Calculated properties

With hybrid DFT (HSE06), we obtain for As4 Mg1 in P2₁/c an optical absorption threshold at 10 per micron of 2.258 eV, a R at 589 nm of 34.19 %, an optical constant n at 589 nm of 3.776, an Im(ñ) at 589 nm of 0.374, an optical constant n at 193 nm of 1.776 and an Im(ñ) at 193 nm of 2.648.

Calculations on Si replacing C (Si_C) (site 3 of 3) in C6 Nb5 Ta1 in P3̄m1 (1 in every 24 substituted) with DFT (r2SCAN) yield a mean density of states in a window of roughly ±0.4 eV centred on E_F of 0.336 states/eV per atom.

With PET-MAD-S 1.6 (machine-learned potential), we obtain for Ir3 Ru1 in Pm3̄m an E_form of -0.02 eV atom⁻¹.

Calculations on Al1 Cu3 in P6₃/mmc with DFT (r2SCAN) yield a mean density of states in a window of roughly ±0.2 eV centred on E_F of 0.296 states/eV per atom.

Calculations on a neutral Si monovacancy (V_Si) (site 8 of 8) in C1 Ge1 Si2 in Cm (48-site supercell, all Δμ = 0 relative to the elemental phases) with hybrid DFT (HSE06) (remark: doubtful: it includes the strain energy of another functional's geometry) yield a formation enthalpy of 0.04 eV.

Calculations on Au replacing Ag (Au_Ag) in Ag3 As2 Ca3 Sb1 in P31m (1 in every 18 substituted) with TM (remark: doubtful: it includes the strain energy of another functional's geometry) yield a ΔE_sub of -0.08 eV.

With DFT-PBEsol, we obtain for a neutral O vacancy (4-fold site) in Pu2O3 in P-3m1 (30-atom cell) (remark: doubtful) a mean density of states in a window of roughly ±0.4 eV centred on E_F of 1.766 states/eV per atom and a spin polarization P close to the Fermi level of 99.46 %.

Calculations on LaCuO3 in R-3c with PBEsol+DMFT yield a largest screened d-shell local moment in the paramagnetic phase of 0.107 μ_B and a maximum equal-time d-shell moment of 0.941 μ_B.

Calculations on P1 Pd3 Pt1 in C2/m with PET-MAD-S 1.6 (machine-learned potential) yield a volume of 15.2 Å3/atom.

With DFT-PBEsol, we obtain for Hg replacing Al (Hg_Al) (4-fold site) in Al5 Ba3 Sn1 Sr2 in P6̄m2 (1 in every 20 substituted) a mean density of states in a window of roughly ±0.4 eV centred on E_F of 0.506 states/eV per atom.

Calculations on the (110) face of O4 Sr1 W1 in Cmc2₁ (film thickness 3.7 Å) with DFT (r2SCAN) yield an E_vac − E_VBM of 6.75 eV.

With HISS, we obtain for a neutral Sr vacancy (16-fold site) in SrZnGa in Imm2 (24-atom cell) a mean density of states in a window of roughly ±0.4 eV centred on E_F of 0.297 states/eV per atom.

With vdW-DF, we obtain for HgTl in Pm-3m a mean density of states in a window of roughly ±0.2 eV centred on E_F of 0.568 states/eV per atom and a Fermi-surface average of v_F of 10.29 10⁵ m/s.

With HISS, we obtain for the (100) face of Ag4 Mg2 Sr1 in I4/mmm (film thickness 7.2 Å) (remark: doubtful: it includes the strain energy of another functional's geometry) a surface energy γ of 0.88 J/m^2.

Calculations on the (100) face of Sb1 Ta1 Ti1 in I4/mmm (film thickness 8.0 Å) with hybrid DFT (HSE06) yield a computed bandgap energy of 0.00 eV.

With DFT-PBEsol, we obtain for the (10-11) surface of Co2PdNi2 in R-3m (8.8 Å film) a surface energy γ of 2.39 J/m^2.

Calculations on the (010) face of Co1 Hf2 Sn1 in P2₁/m (film thickness 3.6 Å) with DFT (r2SCAN) yield a surface energy γ of 1.74 J/m^2.

Calculations on a neutral Au monovacancy (V_Au) (site 2 of 2) in Au2 Pt1 Y1 in I4̄m2 (simulation box of 36 atoms) with DFT-PBEsol yield a mean density of states in a window of roughly ±0.4 eV centred on E_F of 0.331 states/eV per atom.

Calculations on the (010) face of Mo1 Pd5 in Cmmm (film thickness 5.8 Å) with hybrid DFT (HSE06) (remark: doubtful: it includes the strain energy of another functional's geometry) yield a surface energy γ of 1.29 J/m^2.

With DFT-PBEsol, we obtain for the (100) surface of TaW4 in I4/m (14.2 Å film) a surface energy γ of 3.91 J/m^2.

With r2SCAN+SOC, we obtain for the (112̄0) face of In1 S1 Sc2 in R3m (film thickness 8.8 Å) a vacuum work function of 2.91 eV.

With PET-OMat-S (machine-learned potential), we obtain for As3 Sc8 Se4 in C2/m an E_form of -1.41 eV atom⁻¹.

Calculations on the (100) face of Cs2 Pd1 S2 in Cmc2₁ (film thickness 3.7 Å) with PET-OMAD-S (machine-learned potential) yield a surface energy γ of 0.54 J/m^2.

With hybrid DFT (HSE06), we obtain for the (010) face of Bi3 Sc1 Se6 in P2₁/m (film thickness 6.0 Å) a computed minimum direct band gap of 1.474 eV.